Calculated properties

Calculations on the gas-phase dissociation Hf(vinyl)4 → Hf(vinyl)3 + C2H3 with r²SCAN-D4//ωB97X-D3(BJ) (remark: not checked against measurements) yield a 0 K bond dissociation energy of 3.46 eV.